First-principles data

* ZnSnN₂ (P6̄m2), on the lattice of ZnGeN2: PBE+D3(BJ) average nearest-neighbour interatomic distance 1.877 Å, mean distance between the tin site and the 3 closest atoms 1.877 Å
* SnGeO₂Se₂ (Cmmm), on the lattice of SnGeO2S2: GGA-PBE average nearest-neighbour interatomic distance 2.161 Å, mean distance between the selenium site and the 3 closest atoms 2.436 Å
* In2GaAs3 (Imm2), on the lattice of In2GaP3: GGA-PBEsol average nearest-neighbour interatomic distance 2.424 Å, mean distance between the arsenic site and the 4 closest atoms 2.483 Å
* YbTe (Fm-3m): GGA-PBE (remark: doubtful) average nearest-neighbour interatomic distance 3.175 Å, a 6.349 Å, mean distance between the tellurium site and the 6 closest atoms 3.175 Å [experimental value: a = 6.361 Å (NaCl type, 298 K)]
* InGaS₂ (P6̄m2), -3.6% uniaxial strain along [0001], other dimensions held: PBE+D3(BJ) average nearest-neighbour interatomic distance 2.435 Å, shortest Ga–neighbor distance in the first coordination shell 2.376 Å, longest center-to-vertex distance in the Ga coordination polyhedron 2.433 Å
* SnGeSe₂ (Pmc2₁), +2% uniaxial strain along [100], other dimensions held: rev-vdW-DF2 average nearest-neighbour interatomic distance 2.645 Å, shortest Sn–neighbor distance in the first coordination shell 2.820 Å, longest center-to-vertex distance in the Sn coordination polyhedron 2.829 Å
* MgZnO2 (Pmn21), +3% uniaxial strain along [010], other dimensions held: GGA-PBE average nearest-neighbour interatomic distance 1.988 Å, shortest O–neighbor distance in the first coordination shell 1.987 Å, longest center-to-vertex distance in the O coordination polyhedron 2.070 Å
* Li₂TaNbO₆ (R3), +0.75% shear strain between [11-20] and [0001]: GGA-PBE average nearest-neighbour interatomic distance 1.938 Å, shortest Ta–neighbor distance in the first coordination shell 1.908 Å, longest center-to-vertex distance in the Ta coordination polyhedron 2.126 Å
* HfTaTe4, sheet, +3% biaxial strain in its plane: GGA-PBE average nearest-neighbour interatomic distance 2.853 Å, geometric thickness (center to center of the outermost atoms) 3.534 Å, shortest Hf–neighbor distance in the first coordination shell 2.897 Å, longest center-to-vertex distance in the Hf coordination polyhedron 2.901 Å
* Sn3SSe2 (P-3m1), on the lattice of Pb3SSe2: GGA-PBE average nearest-neighbour interatomic distance 3.061 Å, mean distance between the tin site and the 6 closest atoms 3.075 Å
* CoBi₂O₆ (P4₂/mnm), on the lattice of CoSb2O6: GGA-PBEsol average nearest-neighbour interatomic distance 1.896 Å, mean distance between the bismuth site and the 6 closest atoms 2.116 Å
* Te3MoO12 (P4/mmm): r²SCAN (remark: doubtful) average nearest-neighbour interatomic distance 1.880 Å
* VFe (Cmmm), on the lattice of MoFe: GGA-PBEsol average nearest-neighbour interatomic distance 2.575 Å, mean distance between the vanadium site and the 14 closest atoms 2.752 Å
* CdI₂, 2D form, +1.5% biaxial strain in its plane: GGA-PBEsol average nearest-neighbour interatomic distance 2.989 Å, geometric thickness (center to center of the outermost atoms) 3.359 Å, shortest Cd–neighbor distance in the first coordination shell 2.989 Å, longest center-to-vertex distance in the Cd coordination polyhedron 2.989 Å
* MnNb₂O₆ (P4₂/mnm), +1.6% uniaxial strain along [110], other dimensions held: GGA-PBEsol average nearest-neighbour interatomic distance 2.005 Å, shortest O–neighbor distance in the first coordination shell 1.986 Å, longest center-to-vertex distance in the O coordination polyhedron 2.156 Å
* TiF₃, 2D form: r²SCAN average nearest-neighbour interatomic distance 1.988 Å, geometric thickness (center to center of the outermost atoms) 2.027 Å, a 5.447 Å, mean distance between the fluorine site and the 2 closest atoms 1.988 Å
* Mg₂Si (Fm3̄m), on the lattice of Mg2Ge: GGA-PBE average nearest-neighbour interatomic distance 2.780 Å, mean distance between the silicon site and the 8 closest atoms 2.780 Å
* ZrNbN₂ (I4₁/amd), +3% biaxial strain in the (001) plane, other dimensions held: LDA average nearest-neighbour interatomic distance 2.210 Å, shortest Nb–neighbor distance in the first coordination shell 2.201 Å, longest center-to-vertex distance in the Nb coordination polyhedron 2.289 Å
* Hg₄SSe₂Te (Pm), on the lattice of Cd4SSe2Te: GGA-PBE average nearest-neighbour interatomic distance 2.646 Å, mean distance between the mercury site and the 4 closest atoms 2.706 Å
* B2 CoAl (Pm-3m), on the lattice of CoGa: GGA-PBEsol average nearest-neighbour interatomic distance 2.459 Å, mean distance between the aluminum site and the 8 closest atoms 2.459 Å
* TiTa2Nb3N6 (Cm), +2.25% shear strain between [001] and [010]: GGA-PBEsol average nearest-neighbour interatomic distance 2.137 Å, shortest Ta–neighbor distance in the first coordination shell 2.079 Å, longest center-to-vertex distance in the Ta coordination polyhedron 2.253 Å
* TiSi₂O₆ (C222), on the lattice of SnSi2O6: GGA-PBEsol average nearest-neighbour interatomic distance 1.653 Å, mean distance between the titanium site and the 4 closest atoms 1.813 Å
* Sr3HfTiO7 (I4mm), +2% biaxial strain in the (110) plane, other dimensions held: r²SCAN average nearest-neighbour interatomic distance 2.165 Å, shortest Hf–neighbor distance in the first coordination shell 2.029 Å, longest center-to-vertex distance in the Hf coordination polyhedron 2.126 Å
* Ti₃Mo₃C₂O₄ (P3̄m1), on the lattice of Ti3Mo3C2N4: r²SCAN average nearest-neighbour interatomic distance 2.151 Å, mean distance between the oxygen site and the 6 closest atoms 2.200 Å
* Ta2W2S4Te3Se, sheet: GGA-PBEsol average nearest-neighbour interatomic distance 2.505 Å, geometric thickness (center to center of the outermost atoms) 3.429 Å, a 6.752 Å, lattice parameter b 11.72 Å, mean distance between the tantalum site and the 6 closest atoms 2.587 Å
* Ga2AsCl (Pmn21), +1.12% shear strain between [001] and [010]: GGA-PBEsol average nearest-neighbour interatomic distance 2.421 Å, shortest Ga–neighbor distance in the first coordination shell 2.369 Å, longest center-to-vertex distance in the Ga coordination polyhedron 2.833 Å
* Y₂Ni₂SiTe (R3m), -3% biaxial strain in the (0001) plane, other dimensions held: LDA average nearest-neighbour interatomic distance 2.514 Å, shortest Y–neighbor distance in the first coordination shell 2.424 Å, longest center-to-vertex distance in the Y coordination polyhedron 3.083 Å
* Mg3P2 (Pn-3m), on the lattice of Mg3As2: r²SCAN average nearest-neighbour interatomic distance 2.666 Å, mean distance between the phosphorus site and the 6 closest atoms 2.666 Å
* Sc₃AlO₆ (R3), on the lattice of Ga3AlO6: GGA-PBE average nearest-neighbour interatomic distance 1.900 Å, mean distance between the scandium site and the 6 closest atoms 2.061 Å
* TaN (P-62m), -3% biaxial strain in the (0001) plane, other dimensions held: GGA-PBEsol average nearest-neighbour interatomic distance 2.038 Å, shortest N–neighbor distance in the first coordination shell 2.000 Å, longest center-to-vertex distance in the N coordination polyhedron 2.114 Å
* Pb₆SSe₃Te₂ (Pm), +3% uniaxial strain along [001], other dimensions held: GGA-PBEsol average nearest-neighbour interatomic distance 3.068 Å, shortest Se–neighbor distance in the first coordination shell 3.062 Å, longest center-to-vertex distance in the Se coordination polyhedron 3.159 Å
* TiS2, sheet: r²SCAN average nearest-neighbour interatomic distance 2.424 Å, geometric thickness (center to center of the outermost atoms) 2.803 Å, a 3.425 Å, mean distance between the sulfur site and the 3 closest atoms 2.424 Å